Simulation summary

[LDA] Sn4S5Se3 (No. 6), ordering with Pm symmetry, 46% of pairs unlike (remark: doubtful: it includes the strain energy of another functional's geometry): energy difference ΔE with respect to the Pm arrangement having 50% dissimilar-atom pairs = 0.947 meV/atom